Crystal, Space group, Case, Functional, Remark, Result
HCOO adsorbed on Rh(111) precovered with 1.9 (Cp) per nm², -, 1.57 nm² cell, rev-vdW-DF2, -, shortest adsorbate-to-substrate O–Rh bond distance 2.13 angstrom; max. O-C bond length (adsorbate) 1.27 angstrom; C–H bond length in the adsorbate 1.11 angstrom
InAl7N8, Cm, "Mo on In's site, an ordered alloy, with chemical potentials relative to the elements of -1.07 eV for Mo and 0 eV for In", r2SCAN with HSE06 band edges, an unsure finite-size correction; not checked against measurements, "defect formation energy ΔHD,q (q = +3, EF = EV) -3.80 eV"
the aqueous oxidation of the Ga-P bond of Ga(OH)2(H2O)-PH2 (a cluster model of GaP) by Br2, -, "3 further explicit waters, etchant at 1 mol/L, multistep oxidation", ωB97M-V/C-PCM//B3LYP-D4, "this method missed its lab check; no saddle was found, so a constrained structure stands in for it; includes the metal's uptake of water; the metal may hold too few waters", G(TS2) − ΣG(isolated reactants) for the P–Br bond-forming step at 25 °C -146.2 kJ/mol
gaseous Hf(EtCp)(NMe2)3, -, name: tris(dimethylamido)(ethylcyclopentadienyl)hafnium, ωB97X-D3(BJ), -, shortest center-to-ligand Hf-C distance 2.503 angstrom; longest Hf(center)–C(ligand) distance 2.580 angstrom; shortest center-to-ligand Hf-N distance 2.054 angstrom; longest Hf(center)–N(ligand) distance 2.059 angstrom; smallest EtCp-Hf-N angle 113 degrees; largest EtCp-Hf-N angle 117 degrees